DFT results

Within ωB97M-V/SMD//B3LYP-D4 with no outer waters, aqueous [Ru(C6H5N3)2(H2O)4]³⁺ (octahedral, doublet, ligand bound by 2 ring N, protonated at ring N ×2; ligand, in any protonation state: benzotriazole) is found to have a Ru charge in Knizia's intrinsic atomic orbital scheme of 1.34 e, a mean intrinsic atomic orbital charge per benzotriazole ligand of 0.38 e, an average H2O ligand charge (IAO) of 0.23 e, an intrinsic atomic orbital (IAO) charge of the most positive hydrogen of 0.454 e and an atomic spin population of ruthenium of 0.92.

Ru(C2H7NO)(OH)(H2O)4⁺ (aq) (octahedral, singlet, ligand bound by 1 amine N, protonated at alcohol O; ligand, in any protonation state: ethanolamine) was studied in ωB97M-V/SMD//B3LYP-D4 with no outer waters, where its Ru charge in Knizia's intrinsic atomic orbital scheme equals 0.85 e, its intrinsic atomic orbital charge on the ethanolamine ligand equals 0.19 e, its average H2O ligand charge (IAO) equals 0.13 e, its q_IAO(OH ligand) equals -0.58 e and its intrinsic atomic orbital (IAO) charge of the most positive hydrogen equals 0.432 e.

Within ωB97M-V/SMD//B3LYP-D4 with no outer waters, [Ru(C2H3O2)2(OH)(H2O)3]⁰(aq) (octahedral, doublet, ligand bound by 2 carboxyl O; ligand, in any protonation state: acetate) is found to have a Ru charge in Knizia's intrinsic atomic orbital scheme of 1.32 e, a mean intrinsic atomic orbital charge per acetate ligand of -0.59 e, an average H2O ligand charge (IAO) of 0.12 e, a q_IAO(OH ligand) of -0.50 e, an intrinsic atomic orbital (IAO) charge of the most positive hydrogen of 0.444 e and an atomic spin population of ruthenium of 0.87.